DFT results

r2SCAN+rVV10 run on BCl3 adsorbate on a hydroxylated monoclinic ZrO2(-111) surface with a bridging OH coverage of 4.5 per nm², associative (non-dissociative) adsorption at 0.75 nm⁻² (remark: a bond of the surface opens) finished: shortest bond length between an Cl atom of the adsorbate and an Zr atom of the surface = 2.88 Å, shortest bond length between an B atom of the adsorbate and an O atom of the surface = 1.40 Å, shortest H···Cl hydrogen-bond distance (surface O-H donor) = 2.30 Å, largest change in B–Cl bond distance upon adsorption = 0.191 Å